{"formula": "alpha-SnS", "sg": "Pnma", "xc": "rev-vdW-DF2", "net magnetic moment [μB/atom]": 0.00}
{"formula": "Sr-Mg-Bi compound SrMgBi2", "sg": "P4/nmm", "xc": "DFT (r2SCAN)", "lowest optical vibration at Γ [cm⁻¹]": -73, "highest vibration at Γ, without the longitudinal shift [cm⁻¹]": 260}
{"formula": "Li2As (lithium arsenide)", "sg": "Pnma", "xc": "DFT (r2SCAN)", "density [g/cm³]": 3.20, "energy above competing phases [meV/atom]": 17, "cohesive energy [eV/atom]": 2.73, "states at Fermi level [per eV per atom]": 0.19}
{"formula": "Li5TlB4", "sg": "Pmm2", "xc": "DFT (r2SCAN)", "logarithmic mean energy of the phonons that couple in r2SCAN [meV]": 21.7, "London penetration depth without defects in r2SCAN [nm]": 48, "coherence length without defects in r2SCAN [nm]": 248, "spread of the superconducting gap over the Fermi surface in r2SCAN [%]": 272, "product of λ and the phonons' mean square energy in r2SCAN [meV²]": 1579, "thermodynamic critical field at 0 K [mT]": 21}
{"formula": "NbIO2F4", "sg": "C2", "xc": "r2SCAN+D4", "density [g/cm³]": 4.27, "energy above competing phases [meV/atom]": 50}
{"formula": "Mg-Pd-Al compound Mg6PdAl2", "sg": "P-62m", "case": "compare: mixture", "xc": "PBE against the same mixture", "energy in PBE above the mixture of its competing phases [meV per atom]": 49}
{"formula": "RbLuF4 (rubidium lutetium fluoride)", "sg": "P4/mbm", "xc": "DFT (r2SCAN)", "remark": "without LO-TO splitting", "highest zone-center phonon frequency [cm-1]": 581}
{"formula": "AlSnAsO6", "sg": "P312", "xc": "a calculation of effective masses (r2SCAN on HSE06's structure, without spin-orbit coupling)", "hole mass in the heaviest direction [mₑ]": 13.84, "holes' distance to the next band at their edge [eV]": 0.36, "least vertical distance from the electrons' band to the next, near its edge, in r2SCAN [eV]": 4.92, "holes' least distance to the next band, among the states near their edge [eV]": 0.05}
{"formula": "(NF4)(HF2)", "sg": "I-4m2", "xc": "BSE on r2SCAN", "linear dichroism of the N K edge [Mb]": 1.758, "depth of the N K edge's first peak under the conduction band by the Bethe-Salpeter equation [eV]": 7.7}
{"formula": "CuAlSi2As4", "sg": "I-4", "xc": "DFT (r2SCAN)", "electronic permittivity by r2SCAN": 12.04}
{"formula": "K-Mg-Hg compound KMg2Hg2", "sg": "I4/mmm", "xc": "DFT (PBE)", "density [g/cm³]": 5.56, "energy above competing phases [meV/atom]": 50, "cohesive energy [eV/atom]": 1.02, "states at Fermi level [per eV per atom]": 0.53}
{"formula": "Li-Pt-Zn compound LiPt2Zn", "sg": "Fm-3m", "xc": "r2SCAN, from the optical spectrum", "plasma energy of the free electrons [eV]": 6.94}
{"formula": "SrSbO3", "sg": "P2_1/c", "xc": "DFT (r2SCAN)", "net magnetic moment [μB/atom]": 0.00}
{"formula": "LiAuI4 (lithium gold iodide)", "sg": "P2_1/c", "xc": "r2SCAN+rVV10", "hole mass in the heaviest direction [mₑ]": 5.31, "holes' distance to the next band at their edge [eV]": 0.14, "electrons' least distance to the next band, among the states near their edge [eV]": 0.58, "holes' least distance to the next band, among the states near their edge [eV]": 0.00, "electron mass in the lightest direction within the layers [mₑ]": 0.58, "ratio of the heaviest to the lightest electron mass within the layers": 5.1}
{"formula": "Li-Pt-Be compound LiPt2Be", "sg": "P4/mmm", "xc": "DFT (r2SCAN)", "formation energy [eV/atom]": -0.71}
{"formula": "Na3TaO4", "sg": "Pmn21", "xc": "DFT (r2SCAN)", "density [g/cm³]": 4.15, "cohesive energy [eV/atom]": 5.27}